Simulation summary

Formula; Symmetry; Case; Functional; Remark; Result; observed
orthorhombic Ta2Mo2CN; Imm2; -; DFT (PBEsol); -; bulk modulus B_0 285 GPa; -
TaAs; R3m; -; r2SCAN meta-GGA; -; "crystallographic density D_x 12.07 g/cm³; avg. NN distance r_NN 2.610 Å; lattice constant a 3.433 Å; c lattice constant 20.69 Å; ⟨d⟩ from the Ta site to its 6 NNs 2.627 Å"; -
Ag2AlGaO4; P-3m1; 1 + 1 superlattice; r2SCAN meta-GGA; doubtful; harmonic average of the effective mass of holes over crystal directions 2.514 m_0; -
rhombohedral Pb3Nb2O8; R-3m; using the Ba3Nb2O8 cell parameters; GW (G₀W₀@HSE06); -; computed band-gap energy 4.7 eV; unstrained Pb3Nb2O8 (phase not stated): band gap 2.72 eV
yellow mercury diiodide; Cmc2_1; -; HSE06+D3; -; computed band-gap energy 3.3 eV; band gap 2.39 eV (β)
Na3Ag2AuF6; C2/m; -0.8% biaxial strain in the (001) plane; DFT (PBEsol); -; "strain-induced change in total energy 0.295 meV/atom; mean biaxial stress (tension positive) -0.398 GPa"; -
V4Cr; R-3m; +0.75% shear strain between [11-20] and [0001]; HSE06 hybrid DFT; -; "density of electronic states g(E) within roughly 0.2 eV on either side of the Fermi level 0.916 states/eV per atom; strain-induced change in total energy 0.119 meV/atom; stress in shear 0.423 GPa"; -
rhombohedral Pb2Cd2S3Se; R-3m; -; PET-MAD-S 1.6 (machine-learned potential); -; bulk modulus B_0 64 GPa; -
tetragonal In2Al3P5; I-4m2; at p = 3 GPa; PBE0; -; cell volume per atom 22 Å3/atom; -
monoclinic CsRb2InBr3Cl; Pm; (001) plane strained biaxially by +0.8%; SevenNet-l3i5 (machine-learned potential); -; "strain-induced change in total energy 0.177 meV/atom; mean biaxial stress (tension positive) 0.078 GPa"; -
tetragonal Ta8In; I4/mmm; -; r2SCAN meta-GGA; -; "crystallographic density D_x 15.65 g/cm³; avg. NN distance r_NN 2.837 Å; lattice constant a 9.861 Å; c lattice constant 3.410 Å; ⟨d⟩ from the In site to its 8 NNs 2.935 Å"; -
LaAuAs; P63/mmc; -; HSE06 hybrid DFT; -; bulk modulus B_0 90 GPa; -
Ga3AlP3Sb; Amm2; -; r2SCAN meta-GGA; -; "crystallographic density D_x 4.193 g/cm³; avg. NN distance r_NN 2.398 Å; lattice constant a 3.975 Å; unit-cell edge length b 7.968 Å; c lattice constant 11.27 Å; ⟨d⟩ from the P site to its 4 NNs 2.402 Å"; -
RbCa2Cl5; Immm; +3.6% shear strain between [010] and [100]; DFT (PBEsol); -; minimum optical phonon frequency ω_min at the Γ point (imaginary modes negative) 37.60 1/cm; -
tetragonal CaMg2Ga2; I4/mmm; -; PET-OMat-S (machine-learned potential); -; "C11 43.83 GPa; C12 45.07 GPa; C13 23.74 GPa; C33 89.16 GPa; C44 30.56 GPa"; -
Ti3VCN3; R3m; -; DFT-LDA; doubtful: it includes the strain energy of another functional's geometry; E_form -1.7 eV per atom; -